Compound  System  Theory  Calculated smallest direct gap [eV]  Energy relative to the unstrained cell [meV/atom]  Shear stress [GPa]  measured
B1 MgSe  shear strain of +1.8% between the [110] and [001] directions  HSE03  3.274  0.940  0.836  unstrained MgSe (zinc blende, F-43m): band gap 4.05 eV (300 K)